Simulation summary

Within r²SCAN linear response, orthorhombic Gd$_2$O$_5$Ti is found to have a Curie-Weiss temperature from linear response of -15 K.